DFT results

DFT (r2SCAN) run on interstitial H in amorphous In-Hf oxide (In:Hf = 5:1), 155-atom sample no. 6 (remark: a learned potential made the glass; the activation energy is too high, to judge by measurements on In-Ga-Zn oxides) finished: activation energy for long-range migration out of the deepest trap site, charge +1 = 1.54 eV
DD-PBE0 run on H_i in a-In-Si-O (In:Si = 5:1), 155-atom cell, configuration 2 (remark: a learned potential made the glass; the activation energy is too high, to judge by measurements on In-Ga-Zn oxides) finished: activation energy for long-range migration out of the deepest trap site, charge +1 = 1.34 eV
DFT (r2SCAN) run on H interstitial in amorphous In-Sn-Zn-O (In:Sn:Zn = 3:1:2), 145-atom cell, configuration 5 (remark: a learned potential made the glass; the activation energy is too high, to judge by measurements on In-Ga-Zn oxides) finished: activation energy for long-range migration out of the deepest trap site, charge +1 = 1.24 eV
HISS run on H_i in a-In-Sn-O (In:Sn = 9:1), sample-averaged (remark: a learned potential made the glass; the activation energy is too high, to judge by measurements on In-Ga-Zn oxides) finished: activation energy for long-range migration out of the deepest trap site, charge +1 = 1.33 eV